Simulation summary

Task: estimate the r2SCAN result for CsCl-type ScPd.
Answer: interband ε2 (0.5 eV) 2.0, interband ε2 (0.75 eV) 6.3, interband ε2 (1 eV) 16, interband ε2 (1.25 eV) 9.4, interband ε2 (1.5 eV) 6.2 and interband ε2 (2 eV) 4.6

Task: estimate the r2SCAN+U result for NaTl2CrF6 in Fm-3m.
Answer: formation energy -2.7 eV/atom

Task: estimate the r2SCAN+U result for triclinic Cu₅Mn₂(PO₄)₄(OH)₂ in P1̄, triclinic.
Answer: electron density of states mass 15 m_e, effective density of conduction states at 300 K 1.4e+21 per cm³, distance to the next conduction band of its spin 0.03 eV, hole mass 36 m_e, hole density of states mass 15 m_e and effective density of valence states at 300 K 1.4e+21 per cm³

Q: What does r2SCAN+rVV10 give for K2SrPbCl6 in P21/c?
A: The calculated least direct gap is 4.87 eV and the calculated band gap with spin-orbit coupling is 3.98 eV.